First-principles data

When Mg_Al substitutional defect at the Σ11 (113)/[1-10] symmetric tilt GB in L1₂ Al3Sc (with 0.9 solute atoms per square nanometre) is calculated with r²SCAN (remark: not checked against measurements), the segregation energy from the same sort of site in bulk Al3Sc (negative if bound) (most stable site) is -0.16 eV.